Computed values

- Y-doped wurtzite Al0.83Sc0.17N with Y on 8.33% of cation sites, 0 GPa, Al36Sc8Y4N48 quasirandom supercell, single configuration: DFT-LDA longitudinal sound speed along c at open circuit 8.84 km/s
- hexagonal wurtzite Al0.67Sc0.33N with a cation-site Be fraction of 8.33% and an anion-site O fraction of 8.33%, 0 GPa, Al28Sc16Be4N44O4 quasirandom supercell, single configuration: r²SCAN+rVV10 longitudinal sound speed along c at open circuit 8.54 km/s
- wurtzite AlN with Sc on 25% of the cation sites, (0001) film at +3% biaxial strain, one quasi-random Al36Sc12N48 cell: r2SCAN meta-GGA (remark: not checked against measurements) longitudinal sound speed along c at open circuit 8.84 km/s
- wurtzite AlN co-doped with Zn (16.7% of cation sites) and Ti (16.7% of cation sites), (0001)-oriented film at -3% biaxial strain, single Al32Zn8Ti8N48 special quasirandom structure: r²SCAN+rVV10 (remark: not checked against measurements) longitudinal sound speed along c at open circuit 9.85 km/s